DFT results

| Crystal | System | Theory | Largest C2H4-Ir-N angle [degrees] | N–Ir–N angle [°] |
|---|---|---|---|---|
| gaseous Ir(Me-amd)(C2H4)2⁺ | doublet, cation of: (N,N'-dimethylacetamidinato)bis(ethylene)iridium | ωB97X-D3(BJ) | 163 | 64 |